## C11H17N3O4S (P-1)
r²SCAN+rVV10 results
electron effective mass m*: 4.70 mₑ

## CuGa6 (Cmcm)
DFT-r2SCAN results
avg. Bader charge (Cu): -0.40 e
avg. Bader charge (Ga): 0.07 e

## MnSb2Se4 (C2/m)
r²SCAN+rVV10 results
Mn–Se nearest-neighbor distance: 2.60 Å
Sb–Se nearest-neighbor distance: 2.62 Å

## Mg2Ni3Si5 (Cmc21)
DFT-r2SCAN results
avg. Bader charge (Mg): 1.65 e
avg. Bader charge (Ni): -1.03 e
avg. Bader charge (Si): -0.04 e

## C18H14F4I2N2S2 (P-1)
r²SCAN+rVV10 results
pressure derivative of the band gap: 41.9 meV/GPa
theoretical hydrostatic deformation potential of the gap (dE_g/dlnV): -0.39 eV
theoretical slope of the minimum direct gap vs. ln(V/V0): -0.69 eV
bulk modulus B: 9.3 GPa

## ZrPd7Ge2 (I4/mmm)
DFT-r2SCAN results
magnitude of CQ(Ge): 2.01 MHz
position of the highest-frequency peak in the germanium NQR spectrum: 0.336 MHz

## C18H32CuN2O16 (P-1)
r²SCAN+rVV10 results
average Bader volume of N: 14.2 Å³
average Bader volume of H: 3.6 Å³
average Bader volume of Cu: 9.6 Å³
average Bader volume of C: 8.2 Å³
average Bader volume of O: 17.0 Å³

## Zr5TiAl3 (P63/mcm)
DFT-r2SCAN results
density of states at the Fermi energy: 0.76 per eV per atom